Calculations on a sheet of TaMoTeSe3 with PBEsol+SOC (remark: doubtful: it includes the strain energy of another functional's geometry) yield an energy of mixing from TaMoTe4 and TaMoSe4 as such sheets of -3.321 meV/atom.